First-principles data

Formula & Symmetry & System & Functional & Remark & Result \\
\hline
the gas-phase dissociation SnF4(py)⁻ → SnF3(py) + F⁻ & - & py: pyridine & ωB97M-V//ωB97X-D3(BJ) & not checked against measurements & E$_{diss}$ at 0 K 2.89 eV \\
C & Fd-3m & C interstitial ($\mathrm{C_{i}}$), charge -1, spin 1/2, about C2v symmetry, nucleus: C with 4 C at 1.56 to 1.58 Å, 2.56 Å from the atom with the most spin, mean of 2 alike & HSE06 & - & smallest-magnitude principal component of the carbon-13 HFC tensor 8.54 MHz; middle principal component of the carbon-13 HFC tensor (ordered by magnitude) 8.88 MHz; principal ¹³C hyperfine coupling constant of largest magnitude 11.5 MHz; core spin-polarisation contribution to the ¹³C Fermi contact term 0.43 MHz \\